Simulation summary

We ran DFT-r2SCAN on Si: silicon with 2 Si added, in charge state +2, structure 2aec1e and found that its net change in energy since the start is -0.85 eV. We ran r2SCAN+U ΔSCF, scaled to measurement on CsKSi2H6 (R-3m) and found that its estimated lowest Eu²⁺ 4f→5d absorption energy is 2.64 eV. We ran DFT-HSE06 on KAs4O6Cl (Fmm2) and found that its theoretical direct gap E_g^dir is 2.25 eV. When the (010) facet of KBa4Au5 (Cmcm) is calculated with DFT-PBE, the E_vac − E_F is 2.01 eV. We ran DFT-r2SCAN on Ca2AcMg4Ge4 (Immm) and found that its theoretical VBM–CBM gap is 0.00 eV. We ran DFT-r2SCAN on Pt2Ga2Pb (P6_3/mmc) and found that its magnetic moment is 0.00 μB per atom. We ran r2SCAN on 475 °C-annealed GaP with an AlP content of 5% and zinc doping of 10^18.4 cm⁻³ (growth conditions: 1000 °C, anion share 0.55, 10^−1 bar hydrogen) and found that its log10 of the free hole concentration p in cm⁻³ is 18.25, its log10 of the solubility limit in cm⁻³ is 20.34 and its supersaturation of the dopant is -0.998 eV. When Al6C3N2 (R-3m) is calculated with DFT-r2SCAN, the magnetic moment is 0.00 μB per atom. When PbBi2O6 (P-31m) is calculated with DFT-r2SCAN, the E_f is -0.98 eV per atom. We ran DFT-r2SCAN on Na2MoO4 (Cmcm) and found that its crystal density is 3.29 g/cm^3 and its atomization energy per atom is 4.94 eV per atom. As measured, Na2MoO4 (cubic, H1_1 type, Fd-3m) has a density of 3.6 g/cm³. We ran r2SCAN+rVV10 on LiLaSiSe4 (Ama2) and found that its E_f is -1.42 eV per atom. When the (001) facet of CsTaNbS4 (P2_1/m) is calculated with DFT-r2SCAN, the surface energy is 0.27 J/m².